Computed values

According to r2SCAN, Ba2Nb3O9 in Cmmm, orthorhombic has an enthalpy of formation of -3.10 eV per atom.
At the r2SCAN+rVV10 level, EuInBS4 in Ama2 shows an enthalpy of formation of -1.17 eV per atom.
According to r2SCAN+rVV10, BiBO3 (bismuth orthoborate) in P63mc, hexagonal has an enthalpy of formation of -1.97 eV per atom.
According to PBE, CsAlI4 (cesium tetraiodoaluminate) in I41/a, tetragonal has an enthalpy of formation of -1.03 eV per atom.
According to r2SCAN, LuNiH3 in Cmcm has an enthalpy of formation of -0.55 eV per atom.
According to r2SCAN, Na6Ga5As5O3 in R3m, rhombohedral has an enthalpy of formation of -0.99 eV per atom.
According to r2SCAN, NaCoGeO4 in P2/m, monoclinic has an enthalpy of formation of -1.73 eV per atom.
At the PBE0 level, cubic perovskite RbHgF3 shows an enthalpy of formation of -2.06 eV per atom.
At the PBE level, YRh5 in P6/mmm, hexagonal shows an enthalpy of formation of -0.29 eV per atom.
At the r2SCAN+U+rVV10 level, KMnO2 in Cmcm, orthorhombic shows an enthalpy of formation of -1.96 eV per atom.
At the HSE06 level, monoclinic RbYW2O8 shows an enthalpy of formation of -2.57 eV per atom.
According to r2SCAN, Li2Mn5Ga5 in P-3m1 has an enthalpy of formation of -0.22 eV per atom.
At the HSEsol level, SrZnI4 in I41/a, tetragonal shows an enthalpy of formation of -1.27 eV per atom.
At the HSE06 level, PbLu2F8 in P21/m, monoclinic shows an enthalpy of formation of -3.73 eV per atom.
At the HSEsol level, Li2HgCl4 in I-4, tetragonal shows an enthalpy of formation of -1.42 eV per atom.
At the r2SCAN level, Th3NiIr2Ga3 in P-62m, hexagonal shows an enthalpy of formation of -0.88 eV per atom.
At the r2SCAN level, Tl2ZnSe4 in I-4, tetragonal shows an enthalpy of formation of -0.42 eV per atom.
According to r2SCAN+U, Rb3NiO2(O2)2 in C2, monoclinic has an enthalpy of formation of -1.05 eV per atom.
Measurements on SnS2 (CdI2 type, P-3m1) find a formation enthalpy of -148 kJ/mol. At the PBE level, SnS2 in P63mc shows an enthalpy of formation of -0.39 eV per atom.
At the HSEsol level, Rb2Li3AlSe4 in C222, orthorhombic shows an enthalpy of formation of -1.39 eV per atom.
According to r2SCAN+rVV10, CaSnSe2 in R-3m has an enthalpy of formation of -1.33 eV per atom.
According to PBE, CsSrBi in P4/nmm, tetragonal has an enthalpy of formation of -0.73 eV per atom.
According to r2SCAN+U, LiAuF4 (lithium tetrafluoroaurate) in Fddd, orthorhombic has an enthalpy of formation of -1.87 eV per atom.
At the r2SCAN+rVV10 level, KNb(AsO4)2 in C2/m, monoclinic shows an enthalpy of formation of -1.95 eV per atom.